Calculated properties

r2SCAN+U+rVV10 predicts that RbTl2VCl5 (Immm) has an effective mass of holes in the b direction of 4.8 m_e.